Computed values

We ran ωB97M-V//PBE0-D3(BJ) on the gas-phase reaction SiF3(NEt2) → SiF3(NHEt) + C2H4 (remark: not checked against measurements) and found that its reaction Gibbs free energy at 500 K and 1 bar is -14 kJ mol⁻¹.